single layer of NbOI₂-type NbOI₂, at +4% strain along the metal-oxygen chain axis with the other axis held, in a form with the cell's two metals shifted opposite ways, on the polar form's lattice / DFT (PBEsol) (remark: not checked against measurements) / energy relative to the polar form 13.09 meV per 8-atom cell
an NbOI2-type monolayer of TaOClI (Cl and I on alternate bridges, with the metals paired across Cl), in a form with no polar shift, on the polar form's lattice / r²SCAN+rVV10 (remark: not checked against measurements; it has no polar well) / energy relative to the polar form 0.0 meV per 8-atom cell
NbOI₂-structured monolayer HfOBr₂, in a form with no polar shift, on its own relaxed lattice / DFT-LDA (remark: not checked against measurements; it has no polar well) / energy relative to the polar form 0.0 meV per 8-atom cell
NbOI₂-type TaOClBr monolayer, Cl above / Br below, in a form with no polar shift, on the polar form's lattice / DFT (PBEsol) (remark: not checked against measurements; it has no polar well) / energy relative to the polar form 0.01 meV per 8-atom cell